{"formula": "3R-LiTiS2", "sg": "#166", "xc": "r2SCAN + SOC", "magnetic anisotropy constant [MJ/m³]": -0.033, "magnetic anisotropy energy [meV per magnetic atom]": -0.014}
{"formula": "Rb6Co3Cl14", "sg": "#1", "xc": "r2SCAN+U+rVV10", "other spins edge below the valence band top [eV]": 0.29, "other spins edge above the conduction band bottom [eV]": 3.43}
{"formula": "C4H2KN3O", "sg": "#14", "case": "hole transport", "xc": "HSE06 + SOC", "remark": "The holes are so heavy that they may hop rather than move in bands, which the calculation assumes", "Seebeck coefficient at 300 K (doping 1e+18 per cm³) [μV/K]": 805, "Seebeck coefficient at 300 K (doping 1e+19 per cm³) [μV/K]": 606, "Seebeck coefficient at 300 K (doping 1e+20 per cm³) [μV/K]": 407, "Seebeck coefficient at 300 K (doping 1e+21 per cm³) [μV/K]": 206}
{"formula": "Mo4Mn3", "sg": "#191", "xc": "r2SCAN", "Curie Weiss temperature [K]": -1190}
{"formula": "LaPtAl2Ge", "sg": "#107", "xc": "r2SCAN", "field gradient Vzz (Pt) [×10²¹ V/m²]": -2.93, "field gradient's asymmetry (Pt)": 0.00}
{"formula": "Li2FeCl4", "sg": "#65", "xc": "HSE06", "sizes of the largest moments within atomic spheres (Fe) [μB]": 3.61}
{"formula": "Sr2Cu2Au", "sg": "#12", "case": "197Au Mössbauer effect", "xc": "r2SCAN", "quadrupole splitting (Au) [mm/s]": 2.47, "field gradient Vzz (Au) [×10²¹ V/m²]": 23.3, "field gradient's asymmetry (Au)": 0.05}
{"formula": "α-quartz SiO2", "sg": "P3221", "case": "Al on Si's site next to Al on Si's site", "xc": "HSE06", "transition level above valence band (0/-1) [eV]": 1.13, "transition level below conduction band (0/-1) [eV]": 6.68}